monoclinic Cr7N (space group C2/m, no. 12) | DFT-r2SCAN | magnetization M 0.00 μB per atom
hexagonal YMn3O5 (space group P63/mmc, no. 194) | DFT-r2SCAN | magnetization M 0.00 μB per atom
monoclinic PtZrO4 (space group P21/c, no. 14) | DFT-r2SCAN | magnetization M 0.00 μB per atom
triclinic Fe3TaSe5 (space group P-1, no. 2) | r2SCAN+rVV10 (remark: the magnetic order is undecided) | magnetization M 0.28 μB per atom
monoclinic TlAgF4 (space group P21/c, no. 14) | DFT-r2SCAN | magnetization M 0.00 μB per atom
alpha-Bi2Ti4O11 | r2SCAN+U+rVV10 | magnetization M 0.00 μB per atom
orthorhombic YNbO3 (space group Pbcm, no. 57) | DFT-r2SCAN | magnetization M 0.00 μB per atom
orthorhombic La2PtGe2 (space group Cmcm, no. 63) | DFT-r2SCAN | magnetization M 0.00 μB per atom
hexagonal Sr2ZnSeO6 (space group P63/mmc, no. 194) | DFT-r2SCAN | magnetization M 0.00 μB per atom
cubic Ir3Ge7 (space group Im-3m, no. 229) | DFT-r2SCAN | magnetization M 0.00 μB per atom
ScIn3O6 (space group R3) | DFT-r2SCAN | magnetization M 0.00 μB per atom
monoclinic Cu3(PO4)2 (space group P21/c, no. 14) | DFT-HSE06 | magnetization M 0.00 μB per atom
monoclinic MgPdV2O6 (space group C2/m, no. 12) | r2SCAN+U (remark: the magnetic order is undecided) | magnetization M 0.03 μB per atom
trigonal PtHfIrO6 (space group P312, no. 149) | DFT-r2SCAN | magnetization M 0.00 μB per atom
cubic FeV2O4 (space group Fd-3m, no. 227) | r2SCAN+U+rVV10 | magnetization M 0.00 μB per atom [observed: saturation moment per atom 0.279 μB (spinel)]
BaAuGaSe3 (space group Fdd2) | r2SCAN+rVV10 | magnetization M 0.00 μB per atom
tetragonal TiIr2O6 (space group P-421m, no. 113) | DFT-r2SCAN (remark: the magnetic order is undecided) | magnetization M 0.08 μB per atom
pyrochlore Bi2Zr2O7 | DFT-r2SCAN | magnetization M 0.00 μB per atom
tetragonal BaHfN2 (space group P4/nmm, no. 129) | DFT-r2SCAN | magnetization M 0.00 μB per atom
monoclinic Na2CoAlO4 (space group P2/m, no. 10) | r2SCANh | magnetization M 0.00 μB per atom
monoclinic La3Ag3Al2 (space group P21/m, no. 11) | DFT-r2SCAN (remark: the magnetic order is undecided) | magnetization M 0.04 μB per atom
Mn3Fe3Sc4Cr2O18 (space group P31m) | r2SCAN+U | magnetization M 0.17 μB per atom
tetragonal MnFe2PtB2 (space group I41md, no. 109) | DFT-r2SCAN | magnetization M 0.00 μB per atom
hexagonal TiGeO2 (space group P63/mmc, no. 194) | r2SCAN+U | magnetization M 0.00 μB per atom
monoclinic TaV3O8 (space group C2, no. 5) | r2SCAN+U | magnetization M 0.33 μB per atom
monoclinic Sr2MoOS3 (space group P21, no. 4) | DFT-r2SCAN | magnetization M 0.00 μB per atom
cubic AgZnAs (space group F-43m, no. 216) | r2SCAN+rVV10 | magnetization M 0.00 μB per atom
YNi2C2 (space group Pm) | DFT-r2SCAN (remark: the magnetic order is undecided) | magnetization M 0.12 μB per atom
Pt2Te3 (space group P-3m1) | r2SCAN+rVV10 | magnetization M 0.00 μB per atom
orthorhombic Mg2Rh2O5 (space group Pbam, no. 55) | DFT-r2SCAN | magnetization M 0.00 μB per atom
cubic KSrSb (space group F-43m, no. 216) | DFT-r2SCAN | magnetization M 0.00 μB per atom
triclinic AgZn2InSe3S (space group P1, no. 1) | r2SCAN+rVV10 | magnetization M 0.00 μB per atom